Computed values

At the PET-MAD-S 1.6+D3(BJ) (machine-learned potential) level, a 2D slab of Ga5InS6 (remark: doubtful: the cell and its end members may not have kept one structure) shows a mixing enthalpy ΔH_mix with respect to InS and GaS in the same 2D structure of 11.12 meV/atom.